Calculated properties

With vdW-DF-cx, we obtain for ordered Ta2.5Nb1.5N3 in C2/m, No. 12 (remark: doubtful: it includes the strain energy of another functional's geometry) an energy of mixing from Nb4N3 and Ta4N3 in the I4/mmm structure of 3.473 meV/atom.